Computed values

Formula  Symmetry  System  Method  Remark  Result
wurtzite MgS  -  arsenic substituting for sulfur (AsS), 6.25% As substitution  r2SCAN meta-GGA  -  net μ_spin per cell 0.999 μB; largest atomic spin magnetic moment 0.334 μB
Cd3S2Se  Cm  neutral vacancy on the cadmium sublattice (VCd) (site 5 of 6), 36-atom supercell  DFT (PBEsol)  doubtful  net μ_spin per cell 0.306 μB; largest atomic spin magnetic moment 0.073 μB
Li4Co3OF8  Cm  neutral vacancy on the cobalt sublattice (VCo) (site 1 of 3), 48-atom supercell  DFT (PBEsol)  -  net μ_spin per cell 22 μB; largest atomic spin magnetic moment 2.562 μB
Ir6Pt  Immm  cobalt substituting for platinum (CoPt), 25% Co substitution  r2SCAN meta-GGA  doubtful  net μ_spin per cell 2.313 μB
Sr5CdO6  Pmmm  neutral Sr vacancy (site 1 of 3), 24-atom cell  DFT (PBE)  -  net μ_spin per cell 1.999 μB; largest atomic spin magnetic moment 0.282 μB
Ga2AlNP2  Imm2  neutral interstitial phosphorus (P_{i}), 30-atom supercell  DFT (PBEsol)  -  net μ_spin per cell 0.984 μB; largest atomic spin magnetic moment 0.194 μB
KO3Cl phase II  R3m  strontium substituting for potassium (SrK), sublattice concentration 1/7  DFT (PBE)  doubtful  net μ_spin per cell 1 μB
Mg2GeHfO6  R3  aluminum substituting for hafnium (AlHf), sublattice concentration 1/4  r2SCAN+D3(BJ)-ATM  -  net μ_spin per cell 1 μB; largest atomic spin magnetic moment 0.137 μB
RuAl2  I4/mmm  neutral hydrogen in an interstitial position (H_{i}), 27-atom supercell  DFT (PBEsol)  doubtful  net μ_spin per cell 0.001 μB; largest atomic spin magnetic moment 0.000 μB
YNbO4  P2/c  nitrogen substituting for oxygen (NO) (4-fold site), 12.5% N substitution  r2SCAN meta-GGA  -  net μ_spin per cell 1 μB; largest atomic spin magnetic moment 0.525 μB
W4Se5Te3  P3m1  bismuth substituting for selenium (BiSe) (site 3 of 5), sublattice concentration 1/15  PBE+D3(BJ)  doubtful  net μ_spin per cell 0.419 μB; largest atomic spin magnetic moment 0.045 μB
Y4MgZnS8  F-43m  phosphorus substituting for sulfur (PS) (next to 1 Zn), 12.5% P substitution  r2SCAN meta-GGA  -  net μ_spin per cell 1 μB; largest atomic spin magnetic moment 0.329 μB
GaSe  -  lead substituting for gallium (PbGa) in a sheet, in-plane biaxial strain ε = +2%, substitution fraction 1/18  DFT (PBE)  doubtful  net μ_spin per cell 0.500 μB; largest atomic spin magnetic moment 0.078 μB
Al4Se3S  P3m1  neutral vacancy on the aluminum sublattice (VAl) (site 3 of 4), 32-atom supercell  PBE+D3(BJ)  doubtful: the moment doesn't fit the electron count, so bands are partly filled on this k-mesh  net μ_spin per cell 0.556 μB; largest atomic spin magnetic moment 0.025 μB
In2GaP3  P3m1  Cd substituting for In (site 2 of 2), 1 in 8  HSE03  doubtful  net μ_spin per cell 0.000 μB; largest atomic spin magnetic moment 0.000 μB
K3Ta2NbO9  P4/mmm  neutral fluorine in an interstitial position (F_{i}), 30-atom supercell  DFT (PBEsol)  -  net μ_spin per cell 1 μB; largest atomic spin magnetic moment 0.477 μB